Simulation summary

transition-state theory on r2SCAN+rVV10 (no better than guessing on published processes) gives the initial uptake of (benzene)(1,3-cyclohexadiene)ruthenium with no inhibitor on uncovered Cu(111) compared with a SiOCH surrogate, methylated amorphous SiO$_{2}$ carrying 2.8 Si-bound CH$_{3}$ and 1.4 OH per nm² (precursor pressure of 10 Pa) (remark: this method missed its lab check on sticking probabilities; first steps on ideal surfaces, not a film's selectivity; one patch of a glass that a learned potential made; the limits are for a further step that takes 1 s or no time; the slab may have a lower form; this approach missed its lab check on selectivity; uptake on Cu(111) may be too high; uptake on SiOCH may be too low) a lower bound on the base-10 logarithm of the uptake rate on Cu(111) relative to SiOCH at 150 °C of 6.9, a lower bound on the base-10 logarithm of the uptake rate on Cu(111) relative to SiOCH at 250 °C of 5.9, a lower bound on the base-10 logarithm of the uptake rate on Cu(111) relative to SiOCH at 350 °C of 5.3, an upper limit of the log10 uptake-rate ratio Cu(111)/SiOCH at 150 °C of 9.3, an upper limit of the log10 uptake-rate ratio Cu(111)/SiOCH at 250 °C of 10.4 and an upper limit of the log10 uptake-rate ratio Cu(111)/SiOCH at 350 °C of 11.2.